1. intermetallic HfCu2Ag [Fm-3m]: r2SCAN absorption cross section per particle volume (C_abs/V) for a small sphere immersed in water, 400 to 700 nm 22 μm²/μm³, absorption cross section per particle volume (C_abs/V) for a small sphere immersed in water, 700 to 1350 nm 6.3 μm²/μm³
2. strontium palladium antimonide (SrPdSb3) [Pbcm]: r2SCAN+rVV10 N_4d(E_F) of Sr in states/(eV·Sr atom) 0.33, N_4d(E_F) of Pd in states/(eV·Pd atom) 0.32, N_5s(E_F) of Sb in states/(eV·Sb atom) 0.052, N_5p(E_F) of Sb in states/(eV·Sb atom) 0.44
3. LaMnAs2 [I4/mmm]: r2SCAN average QTAIM charge of La 1.57 e, average QTAIM charge of Mn 0.67 e, average QTAIM charge of As -1.12 e
4. BaBi2Sb [P4/mmm]: r2SCAN+rVV10 ⟨V_Bader⟩(Ba) 25.8 Å^3, ⟨V_Bader⟩(Bi) 34.3 Å^3, ⟨V_Bader⟩(Sb) 35.1 Å^3
5. La6GeS5 [C2/m]: r2SCAN+rVV10 absorption cross section per particle volume (C_abs/V) for a small sphere immersed in water, 400 to 700 nm 22 μm²/μm³, absorption cross section per particle volume (C_abs/V) for a small sphere immersed in water, 700 to 1350 nm 21 μm²/μm³
6. Na4(AsO4)(OH) [Pnma]: r2SCAN a-axis electron effective mass 0.47 m0, electron m* (∥ c) 0.48 m0, electron m* (∥ b) 0.49 m0
7. rubidium lithium indium chloride (RbLi2InCl6) [R-3]: r2SCAN+rVV10 Rb 4p orbital occupancy per atom 6.0, centre of gravity of the occupied Rb 4p states with respect to the top of the valence band -8.38 eV, In 5s orbital occupancy per atom 0.8, centre of gravity of the occupied In 5s states with respect to the top of the valence band -5.56 eV, In 5p orbital occupancy per atom 1.4, Cl 3p orbital occupancy per atom 5.6
8. intermetallic HfRhPtAu [I-4m2]: r2SCAN modulus of elasticity in shear 86.5 GPa, Young's modulus (Y) 229 GPa, Poisson coefficient 0.32, D_calc 17.1 g/cc, bulk modulus −V(∂P/∂V) 215 GPa, universal anisotropy 0.68
9. strontium calcium bismuth fluoride (SrCaBiF2) [I4mm]: r2SCAN ε_2 at 0.5 eV excluding the intraband (Drude) term 0.69, ε_2 at 0.75 eV excluding the intraband (Drude) term 0.19, ε_2 at 1 eV excluding the intraband (Drude) term 0.07, ε_2 at 1.25 eV excluding the intraband (Drude) term 0.03, ε_2 at 1.5 eV excluding the intraband (Drude) term 0.02, ε_2 at 2 eV excluding the intraband (Drude) term 0.03
10. intermetallic LiRhIn2 [Fm-3m]: r2SCAN ⟨V_Bader⟩(Li) 3.4 Å^3, ⟨V_Bader⟩(Rh) 22.4 Å^3, ⟨V_Bader⟩(In) 20.8 Å^3
11. CsHB2P2O9 [P2_1/c]: r2SCAN shifted to the HSE06 gap long-wavelength refractive index 1.56, electronic part of the relative permittivity (ε_el) 2.44, n at 589 nm 1.57, long-wavelength birefringence 0.019, 589 nm birefringence 0.020, Abbe number (ν_d) 93
12. scandium titanium niobium nitride (Sc3TiNb3N8) [R-3m]: r2SCAN bulk modulus K 246 GPa